DFT results

At the DFT (r2SCAN) level, AlYSn2 (space group I4/mmm) shows a formation energy from the elements of -0.37 eV atom⁻¹.
According to PET-OMAD-S (machine-learned potential), In5GaAs2Bi4 (space group C2) has a formation energy from the elements of -0.01 eV atom⁻¹.
At the MS-PBEl level, Nb2TaTi (space group Pmmm) shows a formation energy from the elements of 0.04 eV atom⁻¹.
At the r2SCAN+rVV10 level, GaPtGe (space group F-43m) shows a formation energy from the elements of -0.48 eV atom⁻¹.
According to PET-MAD-S 1.6+D3(BJ) (machine-learned potential), Al4Te2SeS (space group R3m) has a formation energy from the elements of -0.62 eV atom⁻¹.
At the hybrid DFT (HSE06) level, Cu2HgSnSe2Te2 (space group Fmm2) shows a formation energy from the elements of -0.32 eV atom⁻¹.
At the WC level, PdRu3Zr2Si3 (space group Amm2) (remark: doubtful: it includes the strain energy of another functional's geometry) shows a formation energy from the elements of -0.80 eV atom⁻¹.
According to r2SCAN+rVV10, TaMgN2 (space group I41/amd) (remark: doubtful: it includes the strain energy of another functional's geometry) has a formation energy from the elements of -1.40 eV atom⁻¹.